Crystal, Symmetry, System, Theory, Remark, E_surf [J m-2]
Zr2WGe2, P4/mbm, "(100) surface, 10.2 Å film", HSE06 hybrid DFT, doubtful: it includes the strain energy of another functional's geometry, 2.5
Mo4V (0001) surface, R-3m, t_film = 8.9 Å, DFT (PBEsol), -, 3.4
FeMnS3 (100) surface, P2_1/m, t_film = 11.1 Å, r2SCAN meta-GGA, doubtful: the cell isn't fully relaxed, 0.6
Ru4Sc3V (110) surface, P4/mmm, t_film = 10.9 Å, optB88-vdW, doubtful: it includes the strain energy of another functional's geometry, 2.2
Au5Ta (10-10) surface, P-62m, t_film = 17.1 Å, HSE06 hybrid DFT, doubtful: it includes the strain energy of another functional's geometry, 1.4
Ag2W5 (100) surface, C2/m, t_film = 9.2 Å, r2SCAN+SOC, doubtful: it includes the strain energy of another functional's geometry, 1.6
AlCa4Sn3 (101) surface, I4/mcm, t_film = 5.3 Å, HSE06 hybrid DFT, doubtful: it includes the strain energy of another functional's geometry, 0.8
Al2CrMn (110) surface, P4mm, t_film = 4.1 Å, HSE06 hybrid DFT, doubtful: it includes the strain energy of another functional's geometry, 0.5
Mg4Sr (110) surface, I4/m, t_film = 20.3 Å, BLYP, doubtful: it includes the strain energy of another functional's geometry, 0.3
Mg2Pd3Pt (100) surface, Cmmm, t_film = 8.0 Å, optB88-vdW, doubtful: it includes the strain energy of another functional's geometry, 1.6
Mg2PtSr (11-20) surface, R3m, t_film = 11.5 Å, r2SCAN meta-GGA, -, 0.7
AsCaIn (110) surface, P4/nmm, t_film = 11.7 Å, r2SCAN+SOC, doubtful: it includes the strain energy of another functional's geometry, 0.4
NaAuSe2, P21/c, "(010) surface, 4.2 Å film", r2SCAN meta-GGA, -, 0.4
Al2Cu4Ti3 (11-20) surface, P-3m1, t_film = 8.5 Å, EAM (force field), -, 1.4
ordered In0.5GaAl0.5S3 (001) surface, C2/c, t_film = 9.3 Å, DFT (PBEsol), -, 0.5
LaFeSi2, Cmcm, "(100) surface, 8.2 Å film", optB88-vdW, doubtful: it includes the strain energy of another functional's geometry, 1.8
AgCu3In (001) surface, P-1, t_film = 12.1 Å, DFT (PBEsol), -, 1.1
CrMoW (100) surface, P4/nmm, t_film = 4.6 Å, r2SCAN meta-GGA, -, 3.8
Hf3Ru2Ir, P4/mmm, "(110) surface, 9.2 Å film", HSE06 hybrid DFT, doubtful: it includes the strain energy of another functional's geometry, 2.1
Cd3Hg2STe4, P1, "(010) surface, 9.0 Å film", r2SCAN meta-GGA, -, 0.2
Ag2GeHgSeTe3 (010) surface, Cm, t_film = 13.3 Å, DFT (PBEsol), -, 0.4
Al3As2P (010) surface, Imm2, t_film = 17.9 Å, TPSS, -, 0.7
SrO2 (strontium peroxide), Immm, "(100) surface, t_film = 14.7 Å", optB88-vdW, doubtful: it includes the strain energy of another functional's geometry, 1.0
La2Rh2Pd, P4/mbm, "(100) surface, 7.4 Å film", HISS, doubtful: it includes the strain energy of another functional's geometry, 1.1
Ga3Mg4Pt2 (110) surface, C2/m, t_film = 8.1 Å, MACE-MPA-0 (machine-learned potential), -, 0.9
LaPdGaAl2, Imm2, "(100) surface, 8.6 Å film", optB88-vdW, doubtful: it includes the strain energy of another functional's geometry, 1.3
YPt2Pd3, R-3m, "(0001) surface, 7.0 Å film", vdW-DF3-opt1, doubtful: it includes the strain energy of another functional's geometry, 1.7
CaIn3Bi2, C2/c, "(001) surface, 17.9 Å film", HSE06 hybrid DFT, doubtful: it includes the strain energy of another functional's geometry, 0.4
AlB5N6, C2, "(100) surface, 4.0 Å film", HSE06 hybrid DFT, -, 2.6
Lu2Te3 (lutetium(III) telluride), R-3, "(11-20) surface, t_film = 14.6 Å", r2SCAN+SOC, doubtful: it includes the strain energy of another functional's geometry, 0.6
AgAl4Ni3 (11-20) surface, R3m, t_film = 4.1 Å, SevenNet-0 (machine-learned potential), "doubtful: the cells may differ in a second way, such as a distortion that only some of them made, so their differences needn't come from the stated change", 1.2
Ge2HfO8Sn (100) surface, Imm2, t_film = 9.8 Å, DFT-LDA, doubtful: it includes the strain energy of another functional's geometry, 1.2